Computed values

RPBE on rescaled r2SCAN geometries predicts that one oxygen atom captured by a single vacancy in cubic palladium in Fm-3m, #225 (O next to 3 Pd) (remark: not checked against measurements; run without spin, though r2SCAN would give the crystal moments) has an interstitial O–vacancy binding energy without zero-point correction (positive = attractive) of 0.76 eV and an Eb(O–vacancy) for interstitial O (positive = bound, incl. r²SCAN ZPE) of 0.78 eV.
r2SCAN-D4/SMD//B3LYP-D4 gives aqueous-phase Si–O bond scission in the SiO2 model cluster Si(OH)F2-OSiH3 by H2O with the assistance of H2PO4⁻ (3 further explicit waters, etchant at 1 mol/L, associative path) (remark: this method missed its lab check; the change with temperature is unreliable) a log₁₀(k_TST/s⁻¹) per bond (80 °C, [etchant] = 1 M) of 6.6 and a log₁₀(k_TST/s⁻¹) per bond (160 °C, [etchant] = 1 M) of 6.0.
DFT-r2SCAN gives interstitial O in amorphous In-Ga oxide (In:Ga = 1:5) (charge -1, with O bonded to Ga at 1.91 Å, Ga at 1.99 Å, Ga at 2.05 Å, Ga at 2.16 Å) (remark: a learned potential made the glass) a net Bader charge of that oxygen atom of -1.19 e.
transition-state theory on rev-vdW-DF2//r2SCAN+rVV10 gives the reaction Cl* + H* → HCl(g) (recombinative desorption; both atoms leave one Ge atom) with both atoms from the first of two neighbouring top atoms that aren't dimerised (GeH-Cl and GeH-H) on otherwise H-covered Ge(001)-2×1, strained by −1.5% in its plane (2.48 nm² cell) (remark: r2SCAN+rVV10 missed its lab check on barriers) a log10 of the rate coefficient for crossing the barrier, in s⁻¹, at 300 °C of 0.0, a log10 of the rate coefficient for crossing the barrier, in s⁻¹, at 400 °C of 2.1 and a log10 of the rate coefficient for crossing the barrier, in s⁻¹, at 500 °C of 3.6.
DFT-PBEsol predicts that interstitial Ta in wurtzite AlN in P63mc (charge +5) has a Ta–N interatomic distance (3 closest N neighbours) of 1.96 angstrom, a Ta–N stretching force constant for the 3 nearest N neighbors of 14.7 eV/Å², a tantalum–nitrogen separation for the 4th to 6th closest neighbouring nitrogen atoms of 2.35 angstrom and a Ta–N stretching force constant for the 4th to 6th nearest N atoms of -1.4 eV/Å².
DFT-r2SCAN predicts that polar o-Hf0.5Zr0.5O2 with 6.25% of the cations replaced by Ge (stress-free, one quasi-random Hf15Zr15Ge2O64 cell) (remark: not checked against measurements) has a unit-cell parameter a of 5.302 angstrom, a b of 5.028 angstrom and a c lattice parameter of 5.065 angstrom.
transition-state theory with Eckart tunneling on ωB97M-V//ωB97X-D3(BJ) gives gas-phase silyl group transfer between Al(CH3)3 and SiH4 producing Al(SiH3)(CH3)2 and CH4 (remark: not checked against measurements) a base-10 logarithm of the high-pressure-limit probability of reaction per collision at 100 °C of -22.4, a base-10 logarithm of the high-pressure-limit probability of reaction per collision at 200 °C of -18.5, a base-10 logarithm of the high-pressure-limit probability of reaction per collision at 300 °C of -15.8 and a base-10 logarithm of the high-pressure-limit probability of reaction per collision at 400 °C of -13.9.
r2SCAN+rVV10 gives RuCp2 adsorbed on a free sheet of graphene (coverage 0.77 per nm², intact) (remark: not checked against measurements) an adsorption energy (negative if bound) of -0.48 eV.